First-principles data

compound  space group  case  theory  remark  result
MnZr(BO3)2  R-3  -  r2SCAN+U  -  rigidity modulus 67 GPa; E 174 GPa
Al3BN4  Cm, #8  -  DFT-HSE06  -  calculated lowest direct bandgap 5.29 eV
BiAu4Sb4P7F48  P1  -  HSE06+D3  -  cell volume per atom 16.5 Å³/atom
Cs2Cd3Te4  Ibam, #72  -  r2SCAN+rVV10  -  bulk modulus B_0 20 GPa
Lu20Pa3HfZrAl15C32  Cm, #8  -  DFT-r2SCAN  -  density 8.82 g/cm3; decomposition energy (negative if stable) 30 meV per atom; atomisation energy per atom 6.33 eV per atom; DOS at E_F 0.06 per eV per atom
CaMnHfO4  Pmc21, #26  -  r2SCAN+U  -  bulk modulus B_0 144 GPa
CsCuUTeS2  Cmcm, #63  -  r2SCAN+rVV10  the magnetic order is undecided  magnetic moment 0.33 μB/atom
Na3VCl6  C2, #5  -  DFT-HSE06  -  formation enthalpy -1.84 eV per atom
Co2ZrO6  Pbcn, #60  -  DFT-r2SCAN  -  calculated bandgap energy 0.00 eV
ErPdGa2  Cmcm, #63  (010) facet, another cut  DFT-r2SCAN  -  E_surf 1.29 J m⁻²
AcAl4  I4/mmm, #139  -  DFT-r2SCAN  -  bulk modulus B_0 69 GPa
Nb6CoGa3  Amm2, #38  (131) facet  DFT-r2SCAN  -  E_surf 2.19 J m⁻²